Computed values

When Cd2OBrF (C2/m, #12) is calculated with DFT (r2SCAN), the average QTAIM charge of Cd is 1.28 e, the average QTAIM charge of O is -1.21 e, the average QTAIM charge of Br is -0.57 e and the average QTAIM charge of F is -0.79 e.
When rammelsbergite (NiAs2) (Pnnm, #58) is calculated with DFT (r2SCAN), the average QTAIM charge of Ni is 0.09 e and the average QTAIM charge of As is -0.04 e.